First-principles data

Compound & System & Method & Remark & γ (relative to bulk and molecular H2) [J m⁻²] \\
\hline
Ge & (111) facet, 16.4 Å thick hydrogen-passivated film & DFT-PBE & doubtful: it includes the strain energy of another functional's geometry & 0.281 \\
2H-Si0.5Ge0.5 & (11-20) facet, 7.8 Å thick hydrogen-passivated film & DFT-PBEsol & - & 0.269 \\